- A-La2O3, complex formed by a hydrogen interstitial defect and an oxygen vacancy, charge -3, spin 1, on the O site with 4 La at a mean 2.39 Å, about C3v symmetry, nucleus: La with 7 O at 2.34 to 2.76 Å, 4.02 Å from the atom with the most spin, mean of 6 alike: PBEsol on HSE06 geometries (remark: hardly checked against measurements for such a metal; not fully relaxed; the orbital term is left out, and may be large; the isotropic part lacks core polarization) isotropic ¹³⁹La hyperfine coupling a 2.48 MHz, axial ¹³⁹La hyperfine coupling b (A∥ = a + 2b) 0.12 MHz
- periodic (110) heterostructure of alternating SrTiO3 and SrHfO3 perovskite layers, 1 and 3 cation planes in turn, stress-free, space group P21, pseudocubic axes a ≤ b, single domain at 0 K and fixed strain: LDA (remark: not checked against measurements; the cell is polar, so this may be a frozen ferroelectric's response; omits the quantum motion that keeps real SrTiO3 non-polar) lowest principal static permittivity 27.7, middle principal static permittivity 33.1, highest principal static permittivity 37.1
- cubic BAs [F-43m, No. 216], manganese on the boron site: DD-RSH-CAM (remark: this method missed its lab check on levels) zero phonon line (electron capture at charge 0) 1.13 eV, relaxation energy (electron capture at charge 0) 0.12 eV, mean phonon energy (electron capture at charge 0) 69 meV, lower bound on the Huang Rhys factor (electron capture at charge 0) 1.7, classical barrier to nonradiative capture (electron capture at charge 0) 2.18 eV, emission peak if radiative (electron capture at charge 0) 1.02 eV
- Si0.5Ge0.5(100)-p(2×2) (clean, asymmetric-dimer model), C atom (bonded to 2 H and C, and to Ge of the surface) of intact adsorbed C2H4, coverage 0.82 per nm²: HSE06 ΔSCF on r2SCAN+rVV10 geometries (remark: one random arrangement of the alloy) core-level C 1s binding energy (from the vacuum level of the adsorbate-free surface, calibrated to one measured line) 288.78 eV
- otherwise H-covered Ge(001)-2×1, reaction InCl3(g) → InCl2* + Cl* (dissociative adsorption) at the two atoms of one dimer (bare Ge and bare Ge), 2.56 nm² cell: HSE06-D3(BJ)//r2SCAN+rVV10 (remark: not checked against measurements) reaction energy (from the separated reactants to the product) -2.55 eV
- pristine In0.5Ga0.5As (110) facet, surface In atom (bonded to 3 As, and to N of the adsorbate; 0.4 Å below the adsorbate-free surface's top heavy atom) beside intact adsorbed SiMe3(NMe2), coverage 0.69 per nm²: HSE06 ΔSCF on r2SCAN+rVV10 geometries (remark: its lab check passed, but had no case like this; the alloy is an ordered stand-in) core-level In 3d5/2 binding-energy shift (relative to the substrate's own line) 0.16 eV
- a-HfO2 slab with a surface OH concentration of 6.7 per nm², reaction O-ZrCl3* + H2O → O-ZrCl2(OH)* + HCl (co-reactant's ligand exchange; following O-H* + ZrCl4 → O-ZrCl3* + HCl; the grafted Zr is bonded to one O and one OH of the surface), 1.19 nm² cell: transition-state theory on HSE06-D3(BJ)//r2SCAN+rVV10 (remark: r2SCAN+rVV10 missed its lab check on barriers; a higher saddle may lie on the way; one patch of a glass that a learned potential made; the barrier may be largely the molecule's release from another site; the products lie above the transition state; the saddle may be that of another motion) log10 of the rate of crossing the barrier in s⁻¹ (from the gas at 1 Torr, per free site, 200 °C) 3.0, log10 of the rate of crossing the barrier in s⁻¹ (from the gas at 1 Torr, per free site, 300 °C) 3.3, log10 of the rate of crossing the barrier in s⁻¹ (from the gas at 1 Torr, per free site, 400 °C) 3.5, log10 of the rate constant of crossing the barrier in s⁻¹ (from the adsorbed state, 100 °C) 1.8, log10 of the rate constant of crossing the barrier in s⁻¹ (from the adsorbed state, 200 °C) 4.7, log10 of the rate constant of crossing the barrier in s⁻¹ (from the adsorbed state, 300 °C) 6.6
- amorphous SiO2 slab bearing 4.1 OH per square nanometer of surface, band of the antisymmetric Si-Cl stretch of Cl bonded to Si (one mode per cell) at the reacting site before the step O-H* + O-Si(nPr)Cl2* → (O)2Si(nPr)Cl* + HCl (earlier: Si(nPr)Cl3 binds at O-H and loses Cl as HCl), 1.5 nm² cell: r2SCAN+rVV10 (remark: such values missed their lab check in r2SCAN+rVV10; one small patch, and a learned potential made the glass) harmonic wavenumber 578 cm-1, harmonic wavenumber with D in place of H 572 cm-1
- parallel bilayer CaI2, AbC AbC → AbC BcA sliding, sites lettered from the bottom, anions in capitals: optB86b-vdW (remark: not checked against measurements) lattice constant (fixed at the lone layer's) 4.447 Å
- 4H-SiC(0001) surface with 1 ML OH (one per outermost Si atom), ordered monolayer of the silanetriol C2H8O3Si (O-H* + R-Si(OH)3 → O-Si(OH)2R* + H2O, R = ethyl), 3.49 molecules per nm², 2 per cell: r2SCAN+rVV10 on rev-vdW-DF2 geometries (remark: not checked against measurements; on the hexagonally stacked one of this polytype's two terraces; the silanes aren't cross-linked) reaction energy per molecule (from the uncoated surface and the gas, negative if favourable) -0.70 eV
- β-Ga2O3 [C2/m], Be on Ga's site next to interstitial Li, charge +1, spin 1/2, on the Ga site with 4 O at a mean 1.84 Å, about Cs symmetry, nucleus: Ga with 6 O at 1.91 to 2.08 Å, 2.08 Å from the atom with the most spin, mean of 2 alike: HSE quadrupole coupling eQVzz/h of ⁶⁹Ga -10.4 MHz, field-gradient asymmetry η 0.63, net spin on the atom (in its Voronoi cell) -0.006 electrons, net s spin on the atom (in its PAW sphere) -0.003 electrons, net p spin on the atom (in its PAW sphere) -0.005 electrons
- sixfold-coordinated site on ScF3(100), reaction Sc(Me2amd)* + F* + H(Me2amd)(g) → Sc(Me2amd)2* + HF(g) (Me2amd = N,N'-dimethylacetamidinate) at a top Sc atom (originally bonded to 6 F), 1.62 nm² cell: ωB97M-V//r2SCAN+rVV10 (remark: not checked against measurements; a state may be metastable) reaction energy of the ligand's uptake 0.76 eV